DFT results

r2SCAN+rVV10 predicts that the reaction C2H5* → C2H5(g) (desorption of a radical) at a surface N atom on H-precovered InN(000-1), reaction site excepted (three out of four top-layer atoms carry H, as does an N next to the site, 1.30 nm² simulation cell) (remark: not checked against measurements) has a desorption energy of 3.56 eV.
r2SCAN+rVV10 predicts that the reaction Ga(CH3)2* → GaCH3* + CH3(g) (desorption of a radical) at a surface Sb atom on otherwise adsorbate-free GaSb(110) surface (cell cross-section 1.58 nm² parallel to the surface) (remark: not checked against measurements; includes a rearrangement of the surface) has a desorption energy of 2.43 eV.
rev-vdW-DF2//r2SCAN+rVV10 predicts that the reaction H* → H(g) (desorption of a radical) at a surface In atom on otherwise adsorbate-free InSb(110) surface (with a bare neighbouring Sb atom, 1.80 nm² surface cell) (remark: not checked against measurements) has a desorption energy of 1.58 eV.
rev-vdW-DF2//r2SCAN+rVV10 predicts that the reaction SiH3* → SiH3(g) (desorption of a radical) at a surface C atom on otherwise H-terminated diamond (110) surface (neighbouring C atom carrying H, lateral cell area 1.07 nm²) (remark: not checked against measurements) has a desorption energy of 2.78 eV.
r2SCAN+rVV10 predicts that the reaction CH3* → CH3(g) (desorption of a radical) at a surface In atom on otherwise clean A-face InP(111) in the 2×2 reconstruction (with a bare neighbouring P atom, 1.80 nm² surface cell) (remark: not checked against measurements) has a desorption energy of 1.02 eV.